RbCu4S3 (P4/mmm), r2SCAN structure | LAK | G/A (ballistic) across (001): 0.0905 ×10¹⁵ S/m² | G/A (ballistic) across (100): 0.304 ×10¹⁵ S/m² | G/A (ballistic) across (110): 0.286 ×10¹⁵ S/m² | G/A (ballistic) across (101): 0.291 ×10¹⁵ S/m² | G/A (ballistic) across (111): 0.280 ×10¹⁵ S/m²
antiparallel-stacked PtSe₂ bilayer (interlayer sliding, AbC AcB → AbC BaC), in-plane lattice strained -4% along both axes, site letters run upward, cations lowercase and anions uppercase | rev-vdW-DF2 (remark: not checked against measurements; sensitive to the choice of valence shells) | FK-model line energy of a shear stacking boundary: 0.780 eV/nm | tensile-type domain boundary energy (Frenkel-Kontorova): 1.359 eV/nm | tensile domain-wall width w from the Frenkel-Kontorova (FK) model: 4.99 nm
a free-standing (100) film of 6 cation layers cut from non-polar orthorhombic (Pbcn) HfO2, indexed on a 4.9 × 5.7 × 5.2 Å cell, bare | PBEsol on r²SCAN+rVV10 geometries (remark: not checked against measurements) | E_surf (mean of both faces): 1.93 J/m2 | relative energy with the bulk monoclinic (P21/c) phase set to zero: 729.8 meV per cation | bulk energy of the parent phase with respect to monoclinic P21/c bulk: 133.1 meV per cation | magnitude of the vacuum-level offset between the two faces: 0.00 eV
InCl₃ adsorbed on a bare amorphous InGaZnO₄ slab, molecularly adsorbed at 0.86 per nm² | RPBE-D3//r²SCAN+rVV10 (remark: not checked against measurements; one small patch, and a learned potential made the glass; counts from the monomer, though the vapour can be largely dimers) | adsorption energy, negative when adsorption is favourable: -2.63 eV